La3Ir4Zn7 in No. 12
functional: DFT-r2SCAN
reflectance (450 nm): 55 %
reflectance (550 nm): 58 %
reflectance (633 nm): 58 %
reflectance (650 nm): 58 %

Ca3Zn2Ga4 in No. 12
functional: DFT-r2SCAN
reflectance (450 nm): 51 %
reflectance (550 nm): 58 %
reflectance (633 nm): 58 %
reflectance (650 nm): 59 %